DFT results

crystal & space group & system & method & remark & result \\
\hline
MoNi$_5$(10-10) & P-62m & t$_{film}$ = 3.8 Å & HSE06 & - & density of states within about 0.2 eV of the Fermi level 0.597 states/eV per atom \\
Mg3Au & P63cm & Cu substituting for Au, 1 in 6 & LDA & doubtful: it includes the strain energy of another functional's geometry & substitution energy 1.63 eV \\
CuInSi$_2$O$_6$ & R3 & substitutional B on the Si site (site 1 of 2), site fraction 1/8 & r2SCAN & - & substitution energy 2.78 eV \\
Ta$_2$CrCo$_3$ & R-3m & substitutional Ni on the Co site, site fraction 1/12 & HISS & - & density of states within about 0.4 eV of the Fermi level 0.476 states/eV per atom \\
GdAl$_2$Si$_2$ & P-3m1 & neutral vacancy on the Si sublattice, periodic cell with 30 atoms & HSE12s & - & density of states within about 0.4 eV of the Fermi level 0.303 states/eV per atom; spin polarisation near the Fermi level 8.16 %; net spin moment of the cell 43.6 μB; largest spin moment on one atom 7.164 μB \\
PtNi$_3$Si$_4$ & P2$_1$/m & - & r²SCAN+rVV10 & - & formation energy -0.53 eV/atom \\
ScHfRuNi & F-43m & - & r2SCAN & - & density of states within about 0.4 eV of the Fermi level 0.619 states/eV per atom \\
MgHgZn$_2$Te$_4$ & R3m & neutral vacancy on the Zn sublattice (site 2 of 2), 32-atom host supercell, chemical potentials taken from the elemental phases & HSE06 & doubtful: it includes the strain energy of another functional's geometry & formation energy 3.12 eV \\
BaPbTi2O6 & Pmm2 & - & PBEsol & - & hole mass (harmonic mean over directions) 0.603 m_e \\
Mn$_2$Rh$_3$Ge(11-20) & P-3m1 & t$_{film}$ = 8.5 Å & BEEF-vdW & - & density of states within about 0.2 eV of the Fermi level 0.778 states/eV per atom; spin polarisation near the Fermi level 19.76 %; largest spin moment on one atom 3.890 μB \\
Ta3Ag2 & I4/mmm & (110) surface, 7.1 Å film & HSE06 & - & work function 4.55 eV \\
Pd2MnTe4 & I41/amd & Sb substituting for Te, 1 in 16 & MACE-MPA-0 (machine-learned potential) & - & substitution energy 0.26 eV \\
rubidium calcium chloride & P4/mbm & - & HSE12 & - & calculated band gap 6.94 eV \\
RbNa$_4$I$_5$ & C2/m & - & r2SCAN & - & lattice constant a 15.61 Å; lattice constant b 4.674 Å; lattice constant c 11.66 Å \\
211 MAX phase chromium aluminum carbide & - & - & LDA & - & density of states within about 0.4 eV of the Fermi level 0.869 states/eV per atom \\
IrZn$_8$ & - & film with its surfaces parallel to the (100) planes, roughly 8 Å in thickness, a {110} face of the cubic parent, outermost zinc substituted with mercury & optPBE-vdW & - & density of states within about 0.2 eV of the Fermi level 0.344 states/eV per atom \\